| Compound | Space group | Case | Theory | Result |
|---|---|---|---|---|
| Ga₄P₂AsSb | Pmm2 | - | DFT (LDA) | computed direct band gap 0.255 eV |
| Zr₃HfCu₂ | P4/mmm | - | DFT-PBEsol | ρλ figure of merit for basal-plane transport 11.33 10⁻¹⁶ Ω m²; ρλ along the c-axis 23.05 10⁻¹⁶ Ω m²; polycrystalline Poisson's ratio ν (Hill average) 0.356; longitudinal sound velocity v_l (polycrystalline) 4.405 km s⁻¹; aggregate shear-wave velocity V_S 2.081 km s⁻¹; Θ_D (elastic) 263.9 K |
| RuNi₂Al₃ | P4/mmm | - | AM05 | formation energy from the elements -0.68 eV per atom |
| SnC | P3m1 | +0.8% biaxial strain in the (0001) plane | PBEsol0 | computed band-gap energy 2.17 eV |